First-principles data

formula	symmetry	case	functional	remark	result
CuLiAuPSe4	#82	-	PBEsol+D4	doubtful: the cell and its end members may not have kept one structure	E_mix (ref. AuCu2PSe4 and AuLi2PSe4, both I-42m) 1.749 meV atom⁻¹
ZnNa4	#139	-	MS-PBEl	doubtful	DOS within ~0.2 eV of EF 0.455 states/eV per atom
NbTaHf2Ge2	#71	-	r2SCAN	-	DOS within ~0.4 eV of EF 0.443 states/eV per atom; max. Γ phonon freq. (computed cell) 280.0 1/cm
Au2ScHgSi2	#187	+4.5% biaxial strain in the (0001) plane	PBEsol	without LO-TO splitting	top zone-centre optical mode 279 1/cm
Al3PSb2	#119	+1% biaxial strain in the (110) plane	vdW-DF-C09	-	computed smallest valence-to-conduction band gap at the same k-point 0.836 eV
PbCdSeTe	#156	-	rVV10	-	cell volume per atom 35 A^3/atom
YScGe2O7	C2	-	r2SCANh	-	computed electronic band gap 5.7 eV
Ti2Cu3Ga	P4/mmm	on the lattice of Ti2Ru3Ga	rVV10	-	spin polarization around the Fermi energy 4.59 %; largest local spin magnetic moment μ_spin 0.422 μ_B